Formula, Functional, Remark, Result
free-standing 2H-WSe2 monolayer with Os at the W site, r2SCAN+rVV10, "a lower bound, as the guest's own compounds aren't counted; not checked against measurements", "formation enthalpy of the neutral defect, ΔHf(q = 0), W-rich, Os chemical potential set by hcp Os 2.65 eV; formation enthalpy of the neutral defect, ΔHf(q = 0), Se-rich, Os chemical potential set by hcp Os 1.03 eV"
Cl_S–V_S complex with both defects in the same S plane of free-standing monolayer 2H-MoS2, HSE, not checked against measurements, neutral formation energy from Cl2 gas and α-S 3.63 eV